Calculations on Re in #194 (sheared along [1̄21̄0] on (101̄0), cell otherwise free to relax) with r2SCAN (remark: in r2SCAN the structure is unstable, or nearly so, even before it's strained) yield a strain along the plane normal under 15.6% shear of 4.1 %, a strain along the plane normal under 17.5% shear of 4.8 % and a strain along the plane normal under 21% shear of 5.9 %.
Calculations on NZr in #225 (sheared along [11̄0] on (110), cell otherwise free to relax) with r2SCAN yield a strain along the plane normal under 1.4% shear of 0.0 %, a strain along the plane normal under 3.5% shear of 0.2 %, a strain along the plane normal under 7% shear of 0.8 % and a strain along the plane normal under 10.5% shear of 1.7 %.